Calculated properties

Crystal, Space group, System, Functional, r2SCAN work of adhesion to Cu(001) [J/m²], r2SCAN wetting ratio with Cu(001)
ScAlSi, "Cmcm, #63", "partner: Cu(001), face: (1 1 0)", r2SCAN meta-GGA, 2.33, 0.667